DFT results

crystal; system; theory; shortest Hf–N bond distance to the departing ligand in the reactant [angstrom]; max. Hf-N bond length, leaving ligand in reactant [angstrom]; Wiberg-Mayer bond order to the leaving group (total); q_Bader(leaving ligand) in the reactant [e]; electronic dissociation energy to unrelaxed fragments [kJ/mol]
gas-phase reaction Hf(NMe2)3(Me-amd) → Hf(NMe2)3 + Me-amd; Me-amd: N,N'-dimethylacetamidinato; PBE0-D3(BJ); 2.203; 2.302; 0.96; -0.67; 522